compound & symmetry & system & theory & remark & maximum zone-center phonon frequency (no LO-TO splitting) [cm⁻¹] \\
\hline
Rh$_{4}$Ga$_{3}$Ge & R3 & - & MACE-MPA-0 (machine-learned potential) & without LO-TO splitting & 235 \\
ordered In$_{0.5}$Al$_{0.5}$P$_{0.5}$Sb$_{0.5}$ & P$\bar{4}$m2 & - & PBEsol & without LO-TO splitting & 370 \\
TaW$_{4}$Co$_{4}$ & I4/mmm & - & PBEsol & without LO-TO splitting & 220 \\
CuAlSeTe & R3m & - & PET-OMat-S (machine-learned potential) & without LO-TO splitting & 318 \\
Ag2Bi2O2SSe & P4mm & - & rev-vdW-DF2 & without LO-TO splitting & 409 \\
Ca$_{2}$PtAu & Amm2 & [100] axis strained uniaxially by -1.2% & r2SCAN & without LO-TO splitting & 206 \\
Na$_{2}$TeCl$_{4}$Br$_{2}$ & I4/mmm & - & PBEsol & without LO-TO splitting & 292 \\
NpPt & Cmcm & biaxially strained by +3% in the (001) plane & PBEsol & without LO-TO splitting & 126 \\
VFeCoPt & Pmmm & - & PBEsol & doubtful; without LO-TO splitting & 244 \\
Mn$_{6}$S$_{3}$SeTe$_{2}$ & Cm & - & PET-OMat-S (machine-learned potential) & without LO-TO splitting & 269 \\
Ca$_{4}$RhAl$_{3}$ & Pmm2 & - & SevenNet-l3i5 (machine-learned potential) & without LO-TO splitting & 324 \\
rock-salt tungsten carbide & - & - & PBEsol & without LO-TO splitting & 422 \\
In$_{6}$CN$_{2}$ & C2/m & - & PBEsol & without LO-TO splitting & 435 \\
CeCu2Al3 & P6/mmm & - & SevenNet-0 (machine-learned potential) & without LO-TO splitting & 417 \\
C10H22MnN4O16P4 & P-1 & at 5 GPa & rVV10 & without LO-TO splitting & 3466 \\
Hf$_{3}$CdC$_{2}$ & P6$_{3}$/mmc & - & PET-MAD-S 1.6 (machine-learned potential) & without LO-TO splitting & 584 \\